Simulation summary

low-density non-crystalline InGaZnO4 (mass density 5.24 g/cm³), Ga atom (bonded to 5 O at 1.84 to 2.33 Å), quenched sample no. 7, free of defects by LAK on r²SCAN geometries (remark: such values missed their lab check; a learned potential made the glass) → gallium-71 quadrupolar coupling C_Q 19.1 MHz